GGA-PBEsol predicts that Mn2CoIn in F-43m, No. 216 ((111) biaxial strain, ε = -0.5%) (remark: not the ground state) has a lowest optical phonon at the zone centre (negative if imaginary) of 154.6 cm⁻¹.